Formula, System, Method, Remark, Result
multilayer WSe₂ with 6 layers in AbA–BcB–AbA–BcB–AbA–BcB registry, "stacking written from the bottom layer up, anion sites capitalized", rev-vdW-DF2, not checked against measurements, "a (constrained to the monolayer lattice constant a_ML) 3.299 Å; areal binding energy per interlayer interface 22.49 meV/Å²; out-of-plane potential difference (top minus bottom, in vacuum) -53.3 mV; vertical 2D polarization (up is positive) -0.472 pC/m"
R-stacked bilayer MoS₂ sliding from the AbA BcB to the AbA CaC configuration, "biaxially strained by -4%, stacking written from the bottom layer up, anion sites capitalized", optB86b-vdW, not checked against measurements, "in-plane lattice parameter a constrained to the monolayer value with the stated strain applied 3.035 Å; change in the electrostatic potential jump, upper minus lower vacuum 89.6 mV; 2D ferroelectric polarization (half the magnitude of the out-of-plane dipole change per area on switching) 0.397 pC/m; 2D stiffness coefficient C11 of a single layer 185.7 N/m; 2D stiffness coefficient C12 of a single layer 40.3 N/m"
5-layer stack of BN in Ab Ca Ac Ca Ab stacking, "stacking written from the bottom layer up, anion sites capitalized", rev-vdW-DF2, not checked against measurements, "a (constrained to the monolayer lattice constant a_ML) 2.509 Å; areal binding energy per interlayer interface 21.26 meV/Å²; out-of-plane potential difference (top minus bottom, in vacuum) 0.0 mV; vertical 2D polarization (up is positive) 0.000 pC/m"
a 5-layer stack of WS2 in AbA BcB CaC AbA BcB stacking, "sites lettered from the bottom, anions in capitals", rev-vdW-DF2, not checked against measurements, "a (constrained to the monolayer lattice constant a_ML) 3.170 Å; areal binding energy per interlayer interface 22.55 meV/Å²; out-of-plane potential difference (top minus bottom, in vacuum) -244.4 mV; vertical 2D polarization (up is positive) -2.164 pC/m"
monolayer α-In₂Se₃ (tetrahedral side up) sliding over monolayer α-In₂Se₃ (tetrahedral side down) from the AbBcA BaCcB to the AbBcA CbAaC configuration, "layers pressed together at 4 GPa, registry given from bottom to top, anions as capital letters", r²SCAN+rVV10, "not checked against measurements; a layer's own planes slip at some shifts, so it may keep its form only by symmetry", "a (constrained to the monolayer lattice constant a_ML) 4.028 Å; change in the electrostatic potential jump, upper minus lower vacuum -93.7 mV; 2D ferroelectric polarization (half the magnitude of the out-of-plane dipole change per area on switching) 0.415 pC/m"
4-layer stack of H-MoTe2 in AbA CaC BcB CbC stacking, "stacking written from the bottom layer up, anion sites capitalized", LDA, not checked against measurements, "a (constrained to the monolayer lattice constant a_ML) 3.465 Å; out-of-plane potential difference (top minus bottom, in vacuum) 138.9 mV; vertical 2D polarization (up is positive) 1.230 pC/m"